Crystal, Symmetry, System, Method, Remark, Result
ordered RbBr0.5Cl2.5 (10-17) surface, R-3m, -, r2SCAN+rVV10, -, surface formation energy 0.3 J/m²
Y2HfO5, C2/c, -, HSE06 hybrid DFT, -, calculated energy band gap 5.2 eV
Y3MgN, Pm-3m, -, "r2SCAN, for the best-conducting or the mean polarisation", above a zero of ε1 at 0.37 eV that is too damped to count, lowest plasmon energy for the most conductive or the average polarisation 7.55 eV
PbCu2O2, C2/c, -, r2SCAN+U, -, magnetic moment per atom 0.0 μ_B/atom
Mn7Co (110) surface, Im-3m, -, r2SCAN meta-GGA, -, surface formation energy 1.6 J/m²
TaSiAs (001) surface, P4/nmm, -, r2SCAN meta-GGA, -, work function 5.2 eV
Hf2CN, P4/mmm, -, r2SCAN meta-GGA, -, square root of the Fermi-surface average of v_F² 9.74 10⁵ m/s; plasma frequency along the a axis 6.41 eV; b-axis plasma energy ħω_p 6.41 eV; plasma frequency ω_p along c 6.84 eV
CoOs2P6, P-1, -, r2SCAN meta-GGA, -, mean atomic volume 14 Å3/atom
Nb3As2Te2, R-3m, -, linear response in r2SCAN, -, electron-phonon interaction constant λ 0.81
AgMgAuSiTe4, I-4, "temperature: 600, bands: hse06, carriers: electrons, doping: 19", perturbation theory (r2SCAN), -, ε_∞ used in AMSET 9.3
Zn4SnP4, P-4m2, -, r2SCAN meta-GGA, -, mean atomic volume 20 Å3/atom
Pt2B, R-3m, -, rev-vdW-DF2, -, formation energy from the elements -0.2 eV/atom
ordered Cd0.5Zn0.5Te, I-42d, -, r2SCAN+rVV10, -, bulk modulus 47 GPa
ZrAl8C7, R-3m, -, HSE06 hybrid DFT, -, formation energy from the elements -0.3 eV/atom
Be2Ge3O8, C2/m, -, r2SCAN meta-GGA, -, mean atomic volume 9 Å3/atom
Be2AsN3 (010) surface, Imm2, -, r2SCAN meta-GGA, -, surface formation energy 1.8 J/m²